DFT results

| Formula | Space group | Case | Functional | Remark | Result |
|---|---|---|---|---|---|
| wurtzite GaN | P63mc | Li on Ga's site next to Sn on Ga's site, charge 0, spin 1/2, about C1 symmetry, nucleus: Ga with 4 N at 1.92 to 1.95 Å, 1.94 Å from the atom with the most spin | HSE06 | - | nuclear quadrupole coupling constant (NQCC) of gallium-69 13.7 MHz; η_EFG 0.36; N↑ − N↓ in the atom's Voronoi cell -0.006 electrons; s-orbital spin population in the atom's PAW sphere -0.006 electrons; PAW-sphere p spin population of the atom -0.011 electrons; integrated d spin density inside the atomic PAW sphere 0.009 electrons |
| amorphous In-Ga-Zn oxide (In:Ga:Zn = 5:1:6) | - | In atom (bonded to 5 O at 2.03 to 2.25 Å), defect-free, quenched sample 6 | r2SCAN with semicore states | such values missed their lab check, which had only other elements; a learned potential made the glass | ¹¹⁵In quadrupole coupling C_Q (eQV_zz/h) -221 MHz |
| beta-Si₃N₄ | - | Hf(Si)–V(N) pair, charge 0, spin 1/2, on the N site with 3 Si at a mean 1.73 Å, about Cs symmetry, nucleus: Hf with 4 N at 2.01 to 2.74 Å, part of the defect and with the most spin | PBEsol on HSE06 geometries | hardly checked against measurements for such a metal; the orbital term is left out, and may be large; the isotropic part lacks core polarization | Hf-177 isotropic HFCC -4.36 MHz; ¹⁷⁷Hf anisotropic hyperfine parameter b (A∥ = a + 2b) 12.1 MHz |
| dissociation of adsorbed SiHCl₃ into SiHCl₂* and Cl* on Si-terminated NiSi₂(111) bearing 5.2 CH₂CHCH₂ per nm² | - | lateral cell area: 1.15 nm² | rev-vdW-DF2 | this method missed its lab check on clean surfaces' barriers; the layer has a lower arrangement that the search missed; the surface itself rearranges; the search may have missed a lower arrangement of the layer; the barrier may be too low, as DFT didn't follow the whole path | apparent activation energy relative to the gas-phase reactant 1.69 eV |
| initially bare amorphous InGaZnO₄, with O replaced by 2 F at 7.7 per nm² | - | recoil ejection of InF from the surface, kick along the outward normal to the group InF as a whole with ligands that it shared with its neighbours, which has 2 In-O, 3 In-F and 1 F-Zn bonds to the surface and whose In lies 1.78 Å below the highest atom, 1.16 nm² cell at 0 K, one trajectory after a recoil of 9.486 eV, the departing fragment being the kicked atoms with any ligands that hung on them, less any that have broken away | r2SCAN molecular dynamics | may be off, as the trajectory didn't conserve energy well; a learned potential made the glass | height of the departing fragment above its starting position at 157.57 fs 3.51 Å; height of the departing fragment above its starting position at 214.37 fs 4.02 Å; height of the departing fragment above its starting position at 289.99 fs 4.52 Å |
| monoclinic HfO₂ | P2₁/c | Ba(Hf)–Zr(Hf) pair, charge -1, spin 1/2, about C1 symmetry, nucleus: O with 1 O at 2.04 Å and 4 Hf at 2.12 to 2.74 Å, with the most spin | DD-PBE0 on HSE06 geometries | this charge is never the stable one | ¹⁷O isotropic hyperfine coupling constant -82.2 MHz; ¹⁷O anisotropic hfi parameter (A∥ − a)/2 -84.7 MHz; oxygen-17 quadrupole coupling constant (QCC) -7.40 MHz; N↑ − N↓ in the atom's Voronoi cell 0.515 electrons |
| interfacial O vacancy in the GeO₂/Ge(001) model 2 | - | 1.5 Å into the Ge from interface 1, total charge +1, reaction: Ge-H-Ge → Ge-Ge + H on a nearby anion | HSE06 + transition-state theory with a kT/h prefactor | one path at one site in one model; the products have a lower arrangement; not checked against measurements | zero-point-corrected log10 of the reverse reaction rate in s⁻¹ at 125 °C -4.2; zero-point-corrected log10 of the reverse reaction rate in s⁻¹ at 400 °C 3.0 |
| In dopant on the Zn sublattice at the (21-30)-plane 180° domain wall in wurtzite ZnO | - | stepped IDB* (a kink each 2½ cells), propagating through movement of those kinks, net defect charge +1, one defect in each 89 Å² of wall | r2SCAN+rVV10 | not checked against measurements | barrier to domain-wall motion in the defect-free reference, same wall area 0.491 eV |
| bare silicon (100) surface with p(2×2) buckled dimers | - | reaction SiMe3(NHSiMe3) → SiMe3* + NHSiMe3* (dissociative adsorption), lateral cell size 1.18 nm² | r2SCAN+rVV10 | this method missed its lab check on barriers | ΔE‡ relative to the adsorbed reactants 0.36 eV; transition state energy E_TS referenced to the non-interacting reactants -0.73 eV; backward energy barrier 1.85 eV; maximum cumulative rise in energy from any state to a later one on the reaction profile, net of any dips 0.36 eV |
| non-crystalline In-Ga oxide of metal composition In:Ga = 1:5 | - | O atom (bonded to 3 Ga; 2.56 Å from the defect) at an O vacancy holding one H (charge -1; as H on metal; the missing O was bonded to 4 Ga; nearest metals Ga at 1.4 Å, Ga at 1.8 Å, Ga at 2.3 Å, Ga at 2.5 Å and Ga at 3.3 Å) | HSE06 on r2SCAN geometries | such values missed their lab check; a learned potential made the glass; it may ionize in a larger cell; metals trap two of the electrons, and in HSE06 such forms are almost never as stable as charge +1; the sign means little, as η is near 1 | oxygen-17 quadrupolar coupling C_Q -4.86 MHz |
| monoclinic ZrO2 | P21/c | Ge on Zr's site next to Ti on Zr's site, charge +1, spin 1/2, about C1 symmetry, nucleus: O with 1 Ti at 1.91 Å and 2 Zr at 2.11 to 2.14 Å, 2.57 Å from the atom with the most spin | HSE06 | a lower, rearranged state exists | ¹⁷O principal hyperfine coupling constant (smallest in magnitude) -0.94 MHz; ¹⁷O HFC principal value A_ii (second largest in magnitude) -1.39 MHz; largest-magnitude principal value of the ¹⁷O hyperfine tensor -11.1 MHz; core correction A_1c to the ¹⁷O Fermi-contact hyperfine coupling 2.50 MHz |
| gas-phase dissociative electron attachment e⁻ + ScPhCl2 → ScCl2⁻ + Ph | - | - | B2GP-PLYP-D3(BJ)//ωB97X-D3(BJ) | not checked against measurements | thermochemical onset at 0 K 2.07 eV |